| Formula | System | Theory | Remark | Result |
|---|---|---|---|---|
| 5-layer stack of BN in Ab Bc Ab Ba Ac stacking | sites labeled bottom to top, uppercase for anions and lowercase for cations | DFT (LDA) | not checked against measurements; the LDA lacks long-range dispersion | interlayer binding energy per interface 10.25 meV/Å^2 |
| stack of α-In2Se3-type In2S3 (fourfold side up), α-In2Se3-type In2S3 (fourfold side up) and α-In2Se3-type In2S3 (fourfold side down) (bottom to top) in AcBbA BaCcB CaAbC stacking | sites labeled bottom to top, uppercase for anions and lowercase for cations | r²SCAN+rVV10 | not checked against measurements; rough, as the gap is nearly or fully closed | interlayer binding energy per interface 15.79 meV/Å^2; ΔV (top vacuum − bottom vacuum) 1337.3 mV; 2D electric polarization along the upward surface normal 11.841 pC/m |
| antiparallel PtS2 (top)/HfS2 (bottom) bilayer during a lateral shift from AbC AcB to AbC BaC stacking | registry given bottom first, anions in caps, strained to a shared lattice constant a | rev-vdW-DF2 | not checked against measurements; sensitive to the choice of valence shells | interlayer binding energy (in AbC AcB stacking) 19.10 meV/Å²; sliding barrier (out of AbC AcB stacking) 20.48 meV per unit cell; sliding barrier per area (out of AbC AcB stacking) 1.845 meV/Å²; sliding barrier (out of AbC BaC stacking) 10.30 meV per unit cell; peak interlayer shear stress (out of AbC AcB stacking) 400 MPa |
| polar α-In2Se3-type monolayer Al2Se3 covered with a monolayer of WS2 | 2×2 WS2 on the tetrahedral side of a √3×√3 polar layer strained to match, 30° twist, P toward WS2 | optB86b-vdW | not checked against measurements | energy per unit area required to separate the layers 19.04 meV/Å^2; vdW gap d_vdW (atomic plane to atomic plane) 3.430 Å; electric potential of the vacuum above relative to the vacuum below 1.719 V |
| 5-layer stack of MoS2 in AbA CaC AbA BcB CaC stacking | sites labeled bottom to top, uppercase for anions and lowercase for cations | r²SCAN+rVV10 | not checked against measurements | interlayer binding energy per interface 22.13 meV/Å^2 |
| a bilayer of α-In2Se3 (fourfold side down) on α-In2Se3 (fourfold side up) sliding from AcBbA BcCaB to AcBbA CaAbC stacking | at +4% biaxial strain, sites lettered from the bottom, anions in capitals | DFT (LDA) | not checked against measurements; the LDA lacks long-range dispersion | energy per unit area required to separate the layers 11.32 meV/Å^2 |
| a parallel bilayer of WS2 sliding from AbA BcB to AbA CaC stacking | at +1% biaxial strain, sites lettered from the bottom, anions in capitals | DFT (LDA) | not checked against measurements; the LDA lacks long-range dispersion | energy per unit area required to separate the layers 12.27 meV/Å^2 |
| bilayer of MoSSe (Se-Mo-S from the bottom) on MoSSe (S-Mo-Se from the bottom) sliding from AbA BcB to AbA CaC stacking | sites labeled bottom to top, uppercase for anions and lowercase for cations | DFT (LDA) | not checked against measurements; the LDA lacks long-range dispersion | energy per unit area required to separate the layers 12.32 meV/Å^2 |
| 5-layer stack of WSe2 in AbA BcB CbC BaB AbA stacking | sites labeled bottom to top, uppercase for anions and lowercase for cations | r²SCAN+rVV10 | not checked against measurements | interlayer binding energy per interface 22.21 meV/Å^2; ΔV (top vacuum − bottom vacuum) -96.3 mV; 2D electric polarization along the upward surface normal -0.853 pC/m |
| antiparallel bilayer of boron phosphide on WS2 sliding from AbA Ba to AbA Cb stacking | registry given bottom first, anions in caps, strained to a shared lattice constant a | optB86b-vdW | not checked against measurements; sensitive to the choice of valence shells | interlayer binding energy (in AbA Cb stacking) 24.94 meV/Å²; sliding barrier (out of AbA Cb stacking) 27.91 meV per unit cell; sliding barrier per area (out of AbA Cb stacking) 3.166 meV/Å²; sliding barrier (out of AbA Ba stacking) 0.29 meV per unit cell; peak interlayer shear stress (out of AbA Cb stacking) 585 MPa |
| 180°-twisted (antiparallel) HfSe2 bilayer whose stacking slides from AbC AcB to AbC BaC | sites labeled bottom to top, uppercase for anions and lowercase for cations | rev-vdW-DF2 | not checked against measurements; sensitive to the choice of valence shells | energy per unit area required to separate the layers 18.50 meV/Å^2; energy barrier to lateral sliding of the layers 13.09 meV per unit cell; activation energy per unit area for layer sliding 1.084 meV/Å^2; peak interlayer shear stress τ_max 254 MPa |
| 3-layer stack of MoSi2N4 in AbBcBbA BcCaCcB CbBaBbC stacking | sites labeled bottom to top, uppercase for anions and lowercase for cations | r²SCAN+rVV10 | not checked against measurements | interlayer binding energy per interface 28.05 meV/Å^2; ΔV (top vacuum − bottom vacuum) 130.6 mV; 2D electric polarization along the upward surface normal 1.156 pC/m |
| parallel bilayer heterostructure with the top ZrSe2 layer translated over the bottom GaSe layer from AbbA BcA to AbbA CaB stacking | registry given bottom first, anions in caps, strained to a shared lattice constant a | DFT (LDA) | not checked against measurements; the LDA lacks long-range dispersion | interlayer binding energy (in AbbA BcA stacking) 11.98 meV/Å² |
| stack of α-In2Se3-type Ga2Se3 (fourfold side up), α-In2Se3-type Ga2Se3 (fourfold side down) and α-In2Se3-type Ga2Se3 (fourfold side down) (bottom to top) in AcBbA BcCaB CaAbC stacking | sites labeled bottom to top, uppercase for anions and lowercase for cations | r²SCAN+rVV10 | not checked against measurements; rough, as the gap is nearly or fully closed | interlayer binding energy per interface 15.97 meV/Å^2; ΔV (top vacuum − bottom vacuum) -1163.6 mV; 2D electric polarization along the upward surface normal -10.303 pC/m |
| antiparallel bilayer of GaS on H-MoTe2 sliding from AbA BaaB to AbA CbbC stacking | registry given bottom first, anions in caps, strained to a shared lattice constant a | DFT (LDA) | not checked against measurements; the LDA lacks long-range dispersion | interlayer binding energy (in AbA BaaB stacking) 10.86 meV/Å² |
| 180°-twisted (antiparallel) HfS2 bilayer whose stacking slides from AbC AcB to AbC BaC | in-plane lattice strained +4% along both axes, site letters run upward, cations lowercase and anions uppercase | rev-vdW-DF2 | not checked against measurements; sensitive to the choice of valence shells | energy per unit area required to separate the layers 16.37 meV/Å^2; energy barrier to lateral sliding of the layers 12.93 meV per unit cell; activation energy per unit area for layer sliding 1.055 meV/Å^2; peak interlayer shear stress τ_max 245 MPa |